DFT results

amorphous InGaZnO4 (cooled at 270 K/ps), In atom (bonded to 6 O at 2.06 to 2.35 Å), defect-free, quenched sample 2
functional: r2SCAN
remark: such values missed their lab check, which had only other elements; a learned potential made the glass
quadrupole coupling C_Q of ¹¹⁵In: -240 MHz
field-gradient asymmetry η: 0.81